hydroxylated monoclinic ZrO2(-111), with 4.5 bridging OH per nm², surface Zr atom (bonded to 6 O, and to O of the adsorbate; 1.3 Å below the adsorbate-free surface's top heavy atom) beside the adsorbed product of the step O-Zr(NMe2)3* + H2O → O-Zr(NMe2)2(OH)* + HNMe2 (earlier: Zr(NMe2)4 binds at O-H and loses NMe2 as HNMe2), coverage 0.75 per nm² by HSE06 ΔSCF on r2SCAN+rVV10 geometries (remark: its lab check passed, but had no case like this; the product may have lower forms; less sure for a transition metal in a compound) => core-level Zr 3d5/2 binding-energy shift (relative to the substrate's own line) 0.32 eV